Computed values

1. ilmenite CdSnO3 in R-3: LDA volume 12.6 Å3/atom
2. CsGaSe2 in C2: PET-OMAD-S (machine-learned potential) heat of formation -0.95 eV/atom